tetragonal BaCaIrH5 (space group P4mm) by r2SCAN => volume 13.9 Å³/atom
orthorhombic ZrIrP (space group Imm2) by r2SCAN => energy of formation -1.25 eV/atom
orthorhombic Nb2Co7 (space group Fmmm) by r2SCAN => volume 12.2 Å³/atom
Cs3Au3As2 (space group R-3m) by PBE => density 6.67 g/cm³, energy above competing phases -129 meV/atom, cohesive energy 2.67 eV/atom
tetragonal La3MoN5 (space group I4/mcm) by DD-r²SCANH with spin-orbit coupling => excess of the least direct gap over the band gap by DD-r2SCANH 0.03 eV
K2ZnO2 (space group I4/mmm) by PBE => net moment 0.00 μB/atom
LaAcNiO4 (space group I4mm) by r2SCAN => net moment 0.00 μB/atom
monoclinic CsLiMoO4 (space group Cc) by r²SCANh => net moment 0.00 μB/atom
tetragonal GdScSi (space group I4/mmm) by PBE => density 5.49 g/cm³, energy above competing phases -9 meV/atom, cohesive energy 4.79 eV/atom, states at Fermi level 0.69 per eV per atom
NaLiO (space group P4/nmm) by r²SCAN+rVV10 => net moment 0.00 μB/atom
hexagonal VB4N4 (space group P6_3/mmc) by r2SCAN => volume 6.6 Å³/atom
CeNi2B2C (space group I4/mmm) by r2SCAN => shear modulus 67 GPa, Young's modulus 179 GPa
Fe2Ir2Al (space group I4/mmm) by PBE => net moment 1.36 μB/atom
trigonal TlLu2AsSe2 (space group P-3m1), gap: HSE06, wavelength: 589, thickness: 500 by r²SCAN with independent particles and HSE06's gap, at long wavelengths => long-wave refractive index by independent particles 3.01, long-wave birefringence by independent particles 0.037
monoclinic Rb2VCl4F2 (space group C2/m) by r²SCAN+rVV10 => volume 24.3 Å³/atom
rhombohedral SrI2 (space group R-3) by r²SCAN+rVV10 => energy of formation -1.87 eV/atom; vs observed: SrI2 (Pbca): formation enthalpy = -135.5 kcal/mol (298 K)
triclinic AgBeSi3P5 (space group P1) by HSEsol => energy of formation -0.27 eV/atom
MgAuGa (space group P-62m), no spin by r2SCAN => shear modulus 34 GPa, Young's modulus 90 GPa
CaMn(CO3)2 (space group R-3), element: Mn by PBEsol+U+V (U and V by linear response) => band gap by PBEsol+U+V 4.49 eV
triclinic BaGa2GeS6 (space group P1) by HSEsol => volume 22.8 Å³/atom
tetragonal Rb2FeAuCl6 (space group I4/mmm) by r²SCAN+U+rVV10 => largest atomic moment 3.88 μB, magnetisation 0.00 T, lead of parallel spins over the best other order -142 meV per magnetic atom
monoclinic LiCaC2N (space group Cm) by PBEsol => energy of formation -0.38 eV/atom
rhombohedral Nb2Ru3SnGe (space group R3m) by r2SCAN => density 9.66 g/cm³, energy above competing phases 26 meV/atom, cohesive energy 5.95 eV/atom
tetragonal Cu2CdHfTe4 (space group P-42m) by r²SCAN with spin-orbit coupling => share of the conduction edge's spins on one axis in r2SCAN 50 %, overall share of the conduction edge's spins on one axis in r2SCAN 50 %, valley splitting of the valence edge in r2SCAN 0.000 meV
monoclinic P4ON6 (space group C2) by r²SCAN+rVV10 => energy of formation -0.68 eV/atom
orthorhombic Na4SiSe2S2 (space group P2_12_12) by PBE => volume 25.3 Å³/atom
CuFeF6 (space group P42/n) by r²SCAN+U => calculated band gap 1.72 eV
monoclinic HgAu2Se2 (space group C2/m) by r²SCAN+rVV10 => density 9.66 g/cm³, cohesive energy 2.85 eV/atom
cubic VRu3C (space group Pm-3m) by r2SCAN => shear modulus 165 GPa, Young's modulus 413 GPa
orthorhombic Mn3Zn (space group Cmcm) by r2SCAN => calculated band gap 0.00 eV
cubic K2SiF6 (space group Fm-3m) by HSE06 => electronic permittivity 1.79, lowest optical vibration at Γ 34 cm⁻¹, highest vibration at Γ, with the longitudinal shift 810 cm⁻¹
tetragonal MgAlGe (space group P4/nmm) by r2SCAN => density 3.69 g/cm³, energy above competing phases 139 meV/atom, cohesive energy 3.11 eV/atom, states at Fermi level 0.34 per eV per atom